Simulation summary

Formula  Space group  Method  Result
CuFe(PO4)2  P1  r²SCAN+U  product of resistivity and electron mean free path along the least favourable axis 847 ×10⁻¹⁶ Ω m²; charge-current spin polarization Pj 100 %
AgNi2IO6  No. 146  r²SCAN+U  distance to the convex hull 6 meV atom⁻¹; crystal density 6.44 g/cc; ΔHf (incl. SOC) -0.695 eV atom⁻¹
CsAgPuTe3  No. 63  r²SCAN+rVV10  average volume per atom 35.6 Å³ per atom
Ca4PuZr3N8  No. 166  DFT-r2SCAN  magnetic moment per atom 0.25 μB/atom
cubic potassium calcium chloride  -  r²SCAN+rVV10  energy offset between the first and second valence bands 0.00 eV
Pt3RhSe8  No. 166  r²SCAN+rVV10  density of states at the Fermi level 0.31 per eV per atom
Mn2Si(P2O7)2  C2/c  DFT-HSE06  calculated Eg^dir 5.58 eV
CdAlIO6  No. 163  DFT-r2SCAN  ΔEf -1.43 eV atom⁻¹
BaAlGe3  No. 42  DFT-r2SCAN  free-carrier plasma energy without interband screening 5.67 eV; lowest unscreened intraband plasma energy over electric-field directions 1.61 eV; lowest volume plasmon energy Ep 12.57 eV; fraction of incident sunlight absorbed by an opaque specimen 40 %; daylight transmission at 10 nm thickness 21 %; width of the energy range where the principal components of Re ε differ in sign 0.88 eV
Mn3Rh5  Amm2  DFT-r2SCAN  minimum manganese–rhodium bond distance d_min 2.65 Å; closest Rh–Rh contact distance 2.66 Å
L12 LaSn3  Pm-3m  DFT-r2SCAN  density of states at the Fermi level 0.71 per eV per atom
Zr4Ir2In5  No. 10  DFT-r2SCAN  product of resistivity and electron mean free path along the least favourable axis 53.8 ×10⁻¹⁶ Ω m²
LaTiN2  P4/nmm  DFT-r2SCAN  average QTAIM charge of La 1.56 e; average QTAIM charge of Ti 1.91 e; average QTAIM charge of N -1.74 e
ScPtCu2  No. 139  DFT-r2SCAN  product of resistivity and electron mean free path along the least favourable axis 14.7 ×10⁻¹⁶ Ω m²
cesium antimony iodide (Cs3Sb2I9)  No. 164  r²SCAN+rVV10  me* (DOS) 0.33 m_e; effective density of states at the conduction band edge at 300 K 4.7e+18 cm^-3; energy difference between the first and second conduction bands 0.67 eV; effective mass (holes) 0.84 m_e; m*_DOS,h 2.5 m_e; effective valence band density of states (300 K) 9.7e+19 cm^-3
SrLa4Cr5O15  No. 12  r²SCAN+U  ΔEf -3.06 eV atom⁻¹
Ca3LaIr8  No. 156  DFT-r2SCAN  free-carrier plasma energy without interband screening 3.71 eV; lowest unscreened intraband plasma energy over electric-field directions 3.52 eV; lowest volume plasmon energy Ep 19.82 eV; localised surface plasmon Q factor (−ε1/ε2) for 633 nm light 0.17; fraction of incident sunlight absorbed by an opaque specimen 37 %; daylight transmission at 10 nm thickness 17 %
TiWMn2  P4/mmm  DFT-r2SCAN  ε′(633 nm) 21; imaginary part of the dielectric function at 633 nm 48
Zr6NbZn5  No. 71  DFT-r2SCAN  plasma frequency ωp 2.58 eV; square root of the mean-square Fermi velocity 2.34 ×10⁵ m/s; figure of merit ρ0λ 18.1 ×10⁻¹⁶ Ω m²; lowest free-carrier plasma energy 2.46 eV; maximum Drude plasma frequency 2.65 eV; product of resistivity and electron mean free path along the most favourable axis 17.1 ×10⁻¹⁶ Ω m²
C17H17BrO4  No. 2  r²SCAN+rVV10  energy offset between the first and second valence bands 0.01 eV
Rb3Co(NO3)Cl4  No. 62  r²SCAN+U  ⟨V_Bader⟩(Rb) 27.7 Å³; ⟨V_Bader⟩(Co) 12.8 Å³; ⟨V_Bader⟩(N) 6.0 Å³; ⟨V_Bader⟩(Cl) 36.1 Å³; ⟨V_Bader⟩(O) 16.4 Å³
TiCoPt6  P4/mmm  DFT-r2SCAN  optical absorption per unit volume of a small spherical particle in water between 400 and 700 nm 7.7 μm²/μm³; optical absorption per unit volume of a small spherical particle in water between 700 and 1350 nm 2.7 μm²/μm³
Mg4In2N  No. 141  DFT-r2SCAN  product of resistivity and electron mean free path along the least favourable axis 139 ×10⁻¹⁶ Ω m²
LaPd5  No. 191  DFT-r2SCAN  density of states at the Fermi level 0.99 per eV per atom